First-principles data

r2SCAN gives the (111) surface plane of Ga2ZnRh3 (P4/mmm) an E_vac − E_F of 4.57 eV.